orthorhombic ordered Mg0.5Zn0.5Te (space group Pna2_1), (100) slab
functional: r²SCAN
surface energy: 0.31 J/m²

monoclinic FeScSe3 (space group C2/m)
functional: r²SCAN+rVV10
formation energy: -1.08 eV per atom

AuInHfF6 (space group Fmmm)
functional: r²SCAN
formation energy: -2.97 eV per atom

FeCo4Ga (space group C2/m)
functional: derived from the RPA on the volume (on r²SCAN's orbitals)
density by the RPA: 8.61 g/cm³

orthorhombic LiO4SiV (space group Cmcm)
functional: the RPA on formation and cohesion (on r²SCAN's orbitals)
formation energy by the RPA: -2.72 eV per atom

orthorhombic CoCuO4V (space group Cmcm)
functional: r²SCAN+U+rVV10
shear modulus: 49 GPa
Young's modulus: 132 GPa

V2GeAs (space group P21/m), (101) surface
functional: r²SCAN
work function: 4.63 eV

La8Fe4Ti4As3N12S (space group P4mm)
functional: r²SCAN
formation energy: -1.51 eV per atom